Calculations on Cu5NbO4 in P1 with r2SCAN meta-GGA yield a ΔH_f of -1.2 eV/atom.

Calculations on Sr5GeAs2 in P21/c, monoclinic with r2SCAN meta-GGA yield a ΔH_f of -1.0 eV/atom.

With r2SCAN+U, we obtain for YMnO2(BO3) in Pnna, orthorhombic a net magnetization of 0.0 Bohr magnetons per atom.

With r2SCAN+rVV10, we obtain for CoGaSe3 in P1, triclinic a volume of 22 Å³ per atom.